HSE06 on r2SCAN geometries predicts that an O atom (bonded to 1 In, 1 Ga and 1 Zn; 2.74 Å from the defect) at an O vacancy (charge 0; the missing O was bonded to 2 In and 1 Zn; nearest metals In at 1.8 Å, In at 1.8 Å, Zn at 2.9 Å, Zn at 3.4 Å and Ga at 3.6 Å) in amorphous InGaZnO4 (remark: such values missed their lab check; a learned potential made the glass) has a ¹⁷O quadrupolar coupling constant C_Q of -3.66 MHz.